compound & space group & theory & result \\
\hline
Sr2BiIrO6 & P21/c & r²SCAN & field gradient Vzz (Ir) 19.4 ×10²¹ V/m²; field gradient's asymmetry (Ir) 0.46; quadrupole coupling size (Ir) 382 MHz; highest NQR line (Ir) 198 MHz \\
HgGaAlTe2Se2 & C2, No. 5 & r2SCAN+rVV10 & field gradient Vzz (Hg) -11.4 ×10²¹ V/m²; field gradient's asymmetry (Hg) 0.06; quadrupole coupling size (Hg) 107 MHz; highest NQR line (Hg) 53.4 MHz \\
Ca6PdGe2 & P-62m & r²SCAN & field gradient Vzz (Pd) 5.93 ×10²¹ V/m²; field gradient's asymmetry (Pd) 0.00; quadrupole coupling size (Pd) 94.6 MHz; highest NQR line (Pd) 28.4 MHz; field gradient Vzz (Ge) 2.46 ×10²¹ V/m²; field gradient's asymmetry (Ge) 0.00 \\
Ba6RuAg & P-31c, No. 163 & r²SCAN & field gradient Vzz (Ba) -5.43 ×10²¹ V/m²; field gradient's asymmetry (Ba) 0.09; quadrupole coupling size (Ba) 31.0 MHz; highest NQR line (Ba) 15.5 MHz; field gradient Vzz (Ru) 0.13 ×10²¹ V/m²; field gradient's asymmetry (Ru) 0.00 \\
CaIrPdSi2 & I-4m2, No. 119 & r²SCAN & field gradient Vzz (Si) -1.45 ×10²¹ V/m² \\
MoPt12Zn3 & P4/mmm, No. 123 & r²SCAN & field gradient Vzz (Mo) 0.78 ×10²¹ V/m²; quadrupole coupling size (Mo) 0.415 MHz; highest NQR line (Mo) 0.124 MHz \\
Mn3Pt & Pmmn, No. 59 & r²SCAN & field gradient Vzz (Pt) 5.74 ×10²¹ V/m²; field gradient's asymmetry (Pt) 0.83 \\
NbVIrPt & Pmmm, No. 47 & r²SCAN & field gradient Vzz (V) 0.29 ×10²¹ V/m²; field gradient's asymmetry (V) 0.98 \\
Ca8LaPt6 & R-3, No. 148 & r²SCAN & field gradient Vzz (Pt) 14.0 ×10²¹ V/m²; field gradient's asymmetry (Pt) 0.38 \\
MgIrZn & Imma, No. 74 & r²SCAN & field gradient Vzz (Ir) -39.2 ×10²¹ V/m²; field gradient's asymmetry (Ir) 0.30 \\
RbHgRhCl6 & P312, No. 149 & r2SCAN+rVV10 & field gradient Vzz (Hg) 8.77 ×10²¹ V/m²; field gradient's asymmetry (Hg) 0.00 \\
Y2Ir2ZnAl & Ibam, No. 72 & r²SCAN & field gradient Vzz (Ir) -10.0 ×10²¹ V/m²; field gradient's asymmetry (Ir) 0.23; quadrupole coupling size (Ir) 198 MHz; highest NQR line (Ir) 99.7 MHz \\
Ni2IrAu & P4/mmm, No. 123 & r²SCAN & field gradient Vzz (Ir) 1.92 ×10²¹ V/m²; field gradient's asymmetry (Ir) 0.00 \\
Ti3AuN & Cmcm & r²SCAN & field gradient Vzz (Au) 27.6 ×10²¹ V/m²; field gradient's asymmetry (Au) 0.38; quadrupole coupling size (Au) 365 MHz; highest NQR line (Au) 187 MHz \\
La2Pd3AuSn2 & P3m1 & r²SCAN & field gradient Vzz (Au) -2.27 ×10²¹ V/m²; field gradient's asymmetry (Au) 0.00; quadrupole coupling size (Au) 30.0 MHz; highest NQR line (Au) 15.0 MHz \\
Pd2AuIn & Pmma, No. 51 & r²SCAN & field gradient Vzz (Au) -4.72 ×10²¹ V/m²; field gradient's asymmetry (Au) 0.94; quadrupole coupling size (Au) 62.4 MHz; highest NQR line (Au) 35.5 MHz \\